Compound  System  Method  Result
gaseous TiCpH⁺  cation of: (cyclopentadienyl)hydridotitanium  ωB97M-V//ωB97X-D3(BJ)  spin multiplicity of the lowest electronic state 2
gaseous MnCp(CO)2(PF3)  -  ωB97M-V//PBE0-D3(BJ)  ground-state spin multiplicity, M = 2S + 1 1
gaseous Nb(NtBu)H2⁻  anion of: (tert-butylimido)dihydridoniobium  ωB97M-V//ωB97X-D3(BJ)  spin multiplicity of the lowest electronic state 3
gaseous CuO⁺  cation of: copper monoxide  ωB97M-V//ωB97X-D3(BJ)  spin multiplicity of the lowest electronic state 3